r2SCAN gives NpRh3Zn2 (P-3m1) a shear modulus of elasticity of 45 GPa and a modulus of elasticity of 123 GPa.
RPBE gives the (20-1) surface of Ir2In5 (C2/c) an Ead of H using RPBE of -0.36 eV.
r2SCAN gives CdGa16Zr31 (Fmm2) a mean atomic volume of 20.3 A^3/atom.
r2SCAN gives C12F10Te (P2_1) a mean atomic volume of 14.1 A^3/atom.
r2SCAN predicts that Ir2O7Sr2 (Fd-3m) has a mean atomic volume of 12.9 A^3/atom.
r2SCAN predicts that Ti2TaO6 (P42/mnm) has a crystallographic density Dx of 6.26 g/cm3, an energy relative to the most stable decomposition products of -5 meV atom⁻¹, an atomization energy per atom of 7.03 eV per atom and a N(EF) of 0.17 per eV per atom.
r2SCAN predicts that H_i in Mg4Si4Sr3 (Immm) has a single-atom hydrogen binding energy in the host of 0.03 eV, a V(host + one H atom) − V(host) of 5.0 Å^3 and a change in total cell magnetisation on addition of one hydrogen atom of 0.00 Bohr magnetons.
RPBE predicts that the (110) face of AsIn2Te3 (Immm) has a surface formation energy of 0.00 J/m2.
r2SCAN gives Al7Cu5Pu (Imm2) an E_form of -0.35 eV per atom.
r2SCAN+rVV10 predicts that the (001) face of FLaS (P4/nmm) has an electron affinity (semilocal DFT) of 4.78 eV and a VBM depth below vacuum (semi-local functional) of 6.60 eV.
HSE06 predicts that LiO8Ta3 (P2_1/c) has an E_form of -2.89 eV per atom.
r2SCAN predicts that the (211) face of AuIrNb6 (Pm-3) has a work function Φ of 3.97 eV.
PBEsol predicts that the (001) face of CaO5Ti2 (Pmmn) has a VBM depth below vacuum of 5.54 eV.
r2SCAN gives Cu2KNbS4 (Ama2) a vertical energy gap from the conduction band edge to the next band up of 0.35 eV, a minimum splitting between the top two valence bands near the VBM of 0.00 eV, a smallest principal effective mass of holes of 0.74 m_0, a hole effective mass in the heaviest direction of 5.96 m_0, a magnitude of the exchange splitting of the valence band edge of 0.00 eV and a vertical energy spacing from the valence band edge to the next band below of 0.57 eV.
RPBE predicts that the (123) face of Au5BiPd6 (Immm) has an Ead of H using RPBE of -0.18 eV.
r2SCAN predicts that V_N^{×} in N3TaZn2 (Cmc2_1) (μ_N at the N-rich limit) has a ΔEf of 3.43 eV.
r2SCAN predicts that the (211) face of AlHfMo (Imma) has a work function Φ of 3.98 eV.
the study of a defect (r2SCAN+rVV10, against HSE06's band edges) predicts that C_i in As4HgIn4Se (R3m) has a ΔHf of the defect at EF = E_VBM + Eg/2 in its most favorable growth limit of 4.20 eV and a ΔEf of the interstitial (EF at mid-gap, μ of the pure element) of 4.20 eV.
r2SCAN gives the (350) surface of PdGa6 (Cmcm) a work function Φ of 4.23 eV.
r2SCAN predicts that Mn6SmSn6 (P6/mmm) has an incompressibility of 63 GPa.
derived from a search for surface states (r2SCAN) gives bromellite (BeO) (remark: may differ on a face or cut of like energy) a fraction of the bulk semilocal band gap retained at the surface of 76 %.
r2SCAN+rVV10 predicts that Au3Rh3Sc2 (Pmmm) has a shear modulus of elasticity of 77 GPa and a modulus of elasticity of 203 GPa.
r2SCAN+rVV10 gives stannite CdCu2GeS4 a shear modulus of elasticity of 29 GPa and a modulus of elasticity of 78 GPa.
r2SCAN predicts that YBi3O6 (Ia-3) has an incompressibility of 129 GPa.
r2SCAN+rVV10 predicts that SbSc5Te4 (I4/m) has a Wulff shape elongation of 1.02, a flatness of the equilibrium crystal shape of 1, an area-weighted mean surface energy from the Wulff construction of 0.63 J/m2, a formation energy ΔEf for a 5 nm crystallite of -1.139 eV per atom and a Wadell sphericity of the Wulff polyhedron of 0.84.
r2SCAN gives Cd3Th (P6_3/mmc) a net magnetic moment μ of 0.00 μB/atom.
r2SCAN+rVV10 gives KSnTe2 (I4/mcm) a crystallographic density Dx of 5.02 g/cm3, an energy relative to the most stable decomposition products of 35 meV atom⁻¹, an atomization energy per atom of 3.01 eV per atom and a N(EF) of 0.25 per eV per atom.
r2SCAN predicts that B2BaNa4O30Si10Ti2 (P-1) has an incompressibility of 81 GPa.
r2SCAN predicts that AlSc5 (Cmmm) has an incompressibility of 62 GPa.
r2SCAN+rVV10 gives Ag6AuSn (Pmm2) a mean atomic volume of 17.7 A^3/atom.
r2SCAN predicts that C5NbZr5 (C2/m) has a mean atomic volume of 13.8 A^3/atom.
r2SCAN gives the (0001) surface of Au5In (R32) a surface formation energy of 0.74 J/m2.